Computed values

At the DFT (LDA) level, a (11-20)-oriented hexagonal SrAuBi surface (space group #186) (9.6 Å thin film) shows a work function φ of 3.3 eV.

At the hybrid DFT (HSE06) level, orthorhombic U4SbPN4 (space group #65) shows an electronic DOS in a window of about ±0.4 eV centered on the Fermi energy of 0.296 states/eV per atom, a spin polarization near the Fermi level of 98.41 % and a largest atomic spin magnetic moment of 1.363 μ_B.

At the DFT (PBEsol) level, an As-on-Te substitution (next to 3 Cd and 1 Mg) in monoclinic ordered Mg0.25Cd0.75S0.75Te0.25 (space group #8) (on 1 of 4 sublattice sites) shows an energy of substitution of 1.3 eV.

At the r2SCAN+rVV10 level, NaTl2CrCl6 (space group P-3m1) shows an atomic volume of 27 Å³/atom.

According to DFT (PBEsol), a (110)-oriented tetragonal Ta2VFe surface (space group #123) (8.7 Å thin film) has an electronic DOS in a window of about ±0.2 eV centered on the Fermi energy of 1.094 states/eV per atom, a spin polarization near the Fermi level of 11.60 % and a largest atomic spin magnetic moment of 0.577 μ_B.

At the hybrid DFT (HSE06) level, the (010) surface of ZrPtGe (space group Pnma) (7.9 Å film) shows a calculated bandgap of 0.0 eV.

According to DFT (r2SCAN), monoclinic Al2Ga3N3As2 (space group #5) has an atomic volume of 15 Å³/atom.

According to AM05, a (100)-oriented tetragonal SrRhZn surface (space group #129) (11.2 Å thin film) has a work function φ of 2.1 eV.

According to hybrid DFT (HSE06), a neutral Mo-on-Ta antisite in hexagonal Ta2MoN3 (space group #187) (pure-element reservoirs, 24-atom supercell) (remark: doubtful: it includes the strain energy of another functional's geometry) has an E_form of 1.8 eV.

According to MACE-MPA-0 (machine-learned potential), a (110)-oriented full-Heusler FeCo2Ga surface (6.0 Å thin film) has a surface energy per unit area of 2.0 J/m^2.

According to DFT (r2SCAN), Sc2ZnAl (space group P4/mmm) has a lattice constant a of 3.336 Å, a c of 6.794 Å, a volumetric mass density of 4.002 g/cm^3, a ⟨d_NN⟩ of 2.891 Å and a minimum distance between any two atoms of 2.875 Å.

According to HSE12s, monoclinic Mo3ScCo8 (space group #5) (pair in the far arrangement) (remark: doubtful: it includes the strain energy of another functional's geometry) has an energy of the pair relative to the two isolated defects of -48.35 eV.

At the DFT (r2SCAN) level, Zr substituting for Sc in BaSc2Te4 (space group Cmcm) (1 in 8) shows an energy of substitution of 1.2 eV.

At the hybrid DFT (HSE06) level, a Ba-on-Cs substitution in hexagonal CsCaAt3 (space group #194) (on 1 of 6 sublattice sites) (remark: doubtful: a reported test of magnetic order or of stability may not show what is said of it) shows an energy of substitution of 1.5 eV.

At the DFT (LDA) level, a (11-20)-oriented rhombohedral AuInSn2 surface (space group #160) (6.5 Å thin film) (remark: doubtful) shows a work function φ of 4.2 eV.

According to r2SCAN+D3(BJ), a 2D sheet of monoclinic MgGeO3 (space group #11) (1 ML) has an E_form of -2.3 eV/atom.